Computed values

Within harmonic transition-state theory on rev-vdW-DF2, decomposition of surface-bound RuCl(CO) to Ru(CO)* and Cl* on Ru/Si-terminated CsCl-type RuSi (110) (remark: this method missed its lab check on barriers) is found to have a log10 of the forward rate constant in s⁻¹ at 200 °C of 3.3, a log10 of the forward rate constant in s⁻¹ at 300 °C of 5.0, a log10 of the forward rate constant in s⁻¹ at 400 °C of 6.2 and a log10 k_b (s⁻¹ per site, unit coverages) at 300 °C of 11.6. Within r²SCAN+rVV10, a 5-atom Ru cluster on Co(0001) (lowest form found, unreacted with the surface) (remark: this method missed its lab check) is found to have an island binding energy per atom with respect to well-separated adatoms (> 0 if bound) of 0.42 eV, a ΔE for detaching one adatom to infinite separation on the surface of 0.57 eV, a formation energy per atom with respect to bulk metal of 1.32 eV, a per-atom atomization energy of the supported cluster, to free atoms and the bare surface of 5.35 eV and a fragmentation energy into adsorbed clusters of 3 and 2 atoms of 1.03 eV. The reaction Zr(hfac)* + F* + Hhfac(g) → Zr(hfac)2* + HF(g) at a top Zr atom (originally bonded to 6 F) on a-ZrF4 (simulation cell with a 1.39 nm² cross-section parallel to the surface) was studied in ωB97M-V//r²SCAN+rVV10 (remark: not checked against measurements; crowded by its periodic images; one site of one small amorphous model), where its reaction energy of ligand uptake equals -0.67 eV. An O atom (bonded to C, and to Ga of the surface) of intact adsorbed acetic acid on bare GaN(10-10) (coverage 1.01 per nm²) was studied in PBEsol ΔSCF on r²SCAN+rVV10 geometries (remark: its lab check passed, but had no case like this; at best metastable, as a reacted form is lower), where its binding energy E_b of the oxygen 1s level with respect to the vacuum level of the surface without adsorbates (calibrated to one measured line) equals 535.36 eV. The reaction O-H* + ZrCl4 → O-ZrCl3* + HCl (first ligand exchange) on a-HfO2 surface, OH coverage 6.7 nm⁻² (cell cross-section 1.19 nm² parallel to the surface) was studied in rev-vdW-DF2//r²SCAN+rVV10 (remark: not checked against measurements; one patch of a glass that a learned potential made), where its reactant adsorption energy (negative if bound) equals -2.30 eV, its net reaction energy including product desorption, from separated reactants to separated products equals -1.19 eV, its overall reaction energy at the best site found, separated reactants to separated products equals -1.22 eV, its pre-desorption reaction energy, from separated reactants to adsorbed products equals -1.19 eV and its product desorption energy equals 0.00 eV. Within r²SCAN+rVV10 on rev-vdW-DF2 geometries, an ordered monolayer of the alkene C20H40 (Si-H* + R-CH=CH2 → Si-CH2CH2R*, R = octadecyl) on Si(111), with one H on each top Si atom (5.21 molecules per nm², 2 per cell) (remark: not checked against measurements) is found to have a reaction energy per molecule relative to the uncoated surface and gas-phase molecules (negative = favorable) of -2.21 eV. An O atom (bonded to 1 In, 1 Ga and 2 Zn at 1.93 to 2.10 Å) in amorphous In-Ga-Zn-O (In:Ga:Zn = 1:3:6) (no defects, quench #2) was studied in HSE06 on r²SCAN geometries (remark: such values missed their lab check; a learned potential made the glass), where its ¹⁷O QCC (C_Q) equals -2.67 MHz. orthorhombic ZrCoP (Pnma) (structure optimized with r2SCAN, axes chosen so that c > a > b) was studied in r²SCAN + SOC, where its resistivity–mean free path product for transport along a, constant-λ approximation equals 181 ×10⁻¹⁶ Ω m², its ρλ along the b axis at constant λ equals 93.2 ×10⁻¹⁶ Ω m², its c-axis ρ₀λ figure of merit in the constant-mean-free-path approximation equals 133 ×10⁻¹⁶ Ω m² and its ρλ product (constant mean free path, from the direction-averaged conductivity) equals 126 ×10⁻¹⁶ Ω m². a shorted SrRuO3(001)/PbTiO3(001)/SrRuO3(001) MFM stack (tetragonal P4mm ferroelectric, RuO2 electrode termination) (17 cation planes thick, ending in PbO, cubic perovskite SrRuO3 strained to fit the film, abrupt single-domain model, with Sr in place of all the outermost cations at its top interface, polarized toward the top interface) was studied in LDA on r²SCAN+rVV10 geometries (remark: the same calculation in HSE06 missed its lab check; carriers spilled into the film in r2SCAN+rVV10, so barriers and fields reflect a pinned band edge, not the interface), where its E_C − E_F at the interface that the polarisation points away from equals 0.84 eV, its conduction-band offset from the electrode Fermi level (P toward the interface) equals -0.32 eV, its hole injection barrier at the electrode from which the polarization points away equals 0.70 eV and its hole barrier Φ_h at the interface with positive bound polarization charge equals 1.87 eV. Within r2SCAN, a suspended 0.6 nm diameter [110]-oriented nanowire of tetragonal TaAs (I4_1md) (8 atoms per unit cell, composition Ta4As4) (remark: this method missed its lab check on elements' work functions; partly reconstructed from the ideal cut) is found to have a work function Φ of 4.39 eV. Within HSE06 (partly with r²SCAN force constants) + T-matrix and Boltzmann transport, Cr at the B position (Cr_B) in zincblende BP (F-43m) (neutral defect with 3 unpaired electrons) (remark: the same calculation in r2SCAN missed its lab check; leaves out scattering by the defect's spin or reorientation; rough, as it's largely extrapolated to long waves; rough, as its electronic state depends on the k-points; rough, as an atom is too loosely held to be harmonic) is found to have a lattice thermal conductivity κ_L (300 K, 1e21 defects/cm³) of 14.4 W/(m·K). W3CoB3 (Cmcm) (r2SCAN structure, axes a < b < c) was studied in HSE06 + Boltzmann transport with a constant relaxation time (remark: the same calculation in r2SCAN missed its lab check on Hall coefficients for a constant mean free path; the mean Hall coefficient's sign depends on the scattering that is assumed), where its ordinary low-field Hall coefficient R_H for B ∥ a at 295 K (negative for electrons) equals 10.2 ×10⁻¹⁰ m³/C, its low-field Hall coefficient R_0 for H ∥ b at T = 295 K equals -0.364 ×10⁻¹⁰ m³/C, its R_H (ordinary, B → 0, B ∥ c, T = 295 K, negative if electron-like) equals -9.06 ×10⁻¹⁰ m³/C and its 295 K ordinary Hall coeff. (low field, avg. over directions, − for electrons, + for holes) equals 0.257 ×10⁻¹⁰ m³/C. Within r²SCAN+rVV10, AlN (wurtzite), B content 4.17% of cation sites ((0001) film, biaxial strain ε = 0%, one quasi-random cation arrangement in an Al46B2N48 cell) (remark: this method missed its lab check) is found to have an in-plane optical dielectric constant (perpendicular to c) of 4.23 and an electronic dielectric constant along [0001] of 4.42. Within transition-state theory on PBE0-D3(BJ), the gas-phase reaction Sn(NMe2)2 → SnH(NMe2) + MeN=CH2 (remark: not checked against measurements) is found to have a common logarithm of the unimolecular rate coefficient in the high-pressure limit (s⁻¹), 200 °C of -2.0, a common logarithm of the unimolecular rate coefficient in the high-pressure limit (s⁻¹), 300 °C of 0.8 and a common logarithm of the unimolecular rate coefficient in the high-pressure limit (s⁻¹), 400 °C of 2.7. diffusion of the Co self-interstitial along the coincidence interface of B20 CoSi(001) with two sheets of graphene (matched at 4:15 surface cells, rotated by 15°, graphene strained by 0.8% and -3%) was studied in RPBE+D4 (remark: the same calculation in r2SCAN missed its lab check; an idealized interface; its dispersion energy is unsure; not relaxed in its magnetic state; a lower path may exist; the interface was relaxed in a higher electronic state), where its migration barrier E_m, [010] direction equals 0.60 eV, its lowest-direction migration energy relative to bulk equals -0.72 eV and its migration barrier in the easiest direction minus the bulk's, plus the segregation energy equals -5.08 eV. Within HSE06, Sb at the Si position (Sb_Si) in alpha-Si3N4 (6c Wyckoff site, 4 N neighbors, mean distance 1.74 Å) (remark: this charge state isn't settled) is found to have a closest antimony–nitrogen distance, charge state +1 of 1.91 angstrom, a Δr(Sb) from the lattice site, q = +1 of 0.09 angstrom, a closest antimony–nitrogen distance, charge state -1 of 2.06 angstrom, a Δr(Sb) from the lattice site, q = -1 of 1.69 angstrom, a closest antimony–nitrogen distance, charge state -2 of 2.06 angstrom and a Δr(Sb) from the lattice site, q = -2 of 1.75 angstrom. Within rev-vdW-DF2, substitutional W at a site 4.5 Å below the Pd(111) surface (remark: this method missed its lab check on pure metals) is found to have a W_Pd defect formation energy with chemical potentials from solid W and solid Pd of -1.46 eV. Within r²SCAN+rVV10//rev-vdW-DF2, the reaction Mo(CH3C(O)CHC(CH2)O)(acac)* → Mo(acac)* + CH3C(O)CHC(CH2)O* on Mo(321) (acac: acetylacetonate) (remark: this method puts whole depositions too far uphill) is found to have an energy of reaction with all species adsorbed separately of -0.74 eV. Ag on Ni's site in Ni (Fm-3m) was studied in RPBE (remark: this method missed its lab check), where its change in defect formation energy at -1.5% volumetric strain under hydrostatic deformation equals 124 meV, its change in defect formation energy at +1.5% volumetric strain under hydrostatic deformation equals -119 meV, its formation energy shift under -2% in-plane biaxial strain on (111) equals 242 meV, its formation energy shift under +2% in-plane biaxial strain on (111) equals -220 meV, its formation energy change ΔE_form (uniaxial stress ∥ [100], -1% strain) equals 23 meV and its formation energy change ΔE_form (uniaxial stress ∥ [100], +1% strain) equals -23 meV. Within r²SCAN+rVV10, a polar o-phase (Pca21) ZrO2 (110) film with 8 layers of metal ions and vacuum on both sides (c is the polar axis, O adatoms bound as peroxide, 3 per 37 Å² on each surface) (remark: not checked against measurements) is found to have a polar displacement at the film centre normalised to bulk, projected on the bulk polarisation direction of 95 %, a magnitude of the in-plane cation off-centering relative to the anions at the slab center of 0.274 angstrom and a magnitude of the out-of-plane cation–anion polar displacement at the film center of 0.000 angstrom. Within r2SCAN, an O atom (bonded to 3 Zn; to 4 Zn without the defect; 2.98 Å from the defect) at an O vacancy (charge +2; the missing O was bonded to 1 Ga and 2 Zn; nearest metals Zn at 2.0 Å, Ga at 2.0 Å, Zn at 2.5 Å, Zn at 3.2 Å and Ga at 3.2 Å) in amorphous Ga-Zn oxide (Ga:Zn = 1:5) (remark: such values missed their lab check; a learned potential made the glass) is found to have a ¹⁷O QCC (C_Q) of 4.44 MHz and an EFG asymmetry parameter η of 0.30. Within DD-r²SCAN, Cr on Ga's site in beta-Ga2O3 (C2/m) (in its lowest form at each charge) (remark: the supercell may bias an open shell's anisotropy; not checked against measurements) is found to have a change in formation energy per unit tensile biaxial strain in the (001) plane for charge state +1 with the Fermi level at the valence band maximum of 51 meV/% and a ∂E_form/∂ε for [100] uniaxial loading with free lateral relaxation, tensile strain positive, charge +1, Fermi energy at the VBM of 21 meV/%. The N–C complex (N_O–C_Al) in alpha-Al2O3 (charge -1, spin 1/2, about C1 symmetry, nucleus: Al with 5 O at 1.87 to 1.99 Å and 1 N at 2.01 Å, 2.87 Å from the atom with the most spin) was studied in HSE06 (remark: this charge is never the stable one; the sign means little, as η is near 1), where its ²⁷Al quadrupolar coupling constant equals -3.34 MHz and its EFG asymmetry parameter η equals 0.90. the elementary step Si2H6* → SiH3SiH2* + H* at the Co/Si-terminated (100) surface of CoSi was studied in rev-vdW-DF2 (remark: this method missed its lab check; the barrier may be too low, as DFT didn't follow the whole path; it probably has a faster way to split), where its activation energy from the adsorbed reactant equals 0.20 eV and its energy of the activated complex relative to the reactant in the gas phase equals -2.06 eV.